First-principles data

| compound | space group | theory | magnetic moment [μB per atom] |
|---|---|---|---|
| orthorhombic YMoC₂ | Pnma | r2SCAN | 0.00 |
| monoclinic LiNi₃AlO₅ | C2/m | r2SCAN+U | 0.00 |
| triclinic AlSbO₄·H₂O | P1̄ | r2SCAN | 0.00 |
| tetragonal Ba₂Ca₂P₂O | I4/mmm | r2SCAN+rVV10 | 0.00 |
| rhombohedral ordered YSe₀.₅S₀.₅ | R3m | r2SCAN | 0.00 |
| hexagonal RbNi₂In₉ | P6/mmm | r2SCAN | 0.00 |
| cubic Lu₃HgN | Pm3̄m | r2SCAN | 0.00 |
| orthorhombic PbCrO(BO₃) | Pnma | r2SCAN+U | 0.00 |
| 2H-YCuO₂ | P6₃/mmc | r2SCAN | 0.00 |
| cubic CH₄ | I4̄3m | r2SCAN+D4 | 0.00 |
| BaGeN2 | Cmce | r2SCAN | 0.00 |
| tetragonal CuTa₂O₆ | P4₂/mnm | r2SCAN | 0.00 |